First-principles data

When an In atom occupying a Zn lattice site in BaZn2Bi2 (P-3m1) (on 1 of 12 sublattice sites) is calculated with DFT-PBEsol, the density of states within about 0.4 eV of the Fermi energy is 0.179 states/eV per atom.

We ran HSE12s on an Ag2ZrCl6(0001) slab (R-3) (slab thickness = 17.5 Å) and found that its calculated minimum direct band gap is 4.193 eV.

When Sc4Pb3Ge5 (Cm) is calculated with DFT-r2SCAN, the density of states within about 0.4 eV of the Fermi energy is 0.459 states/eV per atom, the shear modulus (VRH average) is 36.89 GPa, the isotropic Young's modulus in the Voigt–Reuss–Hill (VRH) scheme is 94.34 GPa, the highest Γ-point phonon frequency of the simulation cell is 229.8 cm-1, the E_mix (ref. ScGe2 and ScPb2, both Cmcm) is 104.6 meV atom⁻¹ and the isotropic Poisson ratio (VRH) is 0.279.

We ran revTPSS on ordered Mg0.4Cd0.6S0.2Se0.8 (Cm) and found that its calculated largest energy gap near the Fermi level is 1.278 eV and its calculated energy separation between the highest filled and lowest empty states is 1.278 eV.

We ran DFT-HSE06 on ordered Sc3As2Se0.5S0.5 (C2) and found that its calculated VBM–CBM gap is 0.00 eV.

When an ordered Ga0.8Al0.2P0.2Sb0.8(100) slab (Imm2) (slab thickness = 6.4 Å) is calculated with DFT-HSE06, the ionization potential is 4.94 eV.

When a Re atom occupying a Ge lattice site in L12 Fe3Ge (on 1 of 8 sublattice sites) is calculated with DFT-r2SCAN (remark: doubtful), the energy of substitution is 2.21 eV.

We ran DFT-PBEsol on Ti2W2AlC3 (P6_3mc) and found that its elastic tensor component C33 is 396.0 GPa, its elastic tensor component C44 is 180.4 GPa and its isotropic Poisson ratio (VRH) is 0.208.

When Nb (Fd-3m) is calculated with optB88-vdW, the density of states within about 0.4 eV of the Fermi energy is 1.080 states/eV per atom.

When a CuSO4(101) slab (P-42c) (slab thickness = 7.9 Å) is calculated with HSEsol, the calculated VBM–CBM gap is 3.25 eV.

We ran SCAN+rVV10 on a neutral vacant Nb site (site 2 of 2) in Ta4Nb2C3 (P3m1) (36 atoms/cell) and found that its density of states within about 0.4 eV of the Fermi energy is 0.353 states/eV per atom.

When MnNiZnCd5 (Amm2) is calculated with DFT-r2SCAN, the magnetic moment per atom is 0.46 Bohr magnetons per atom.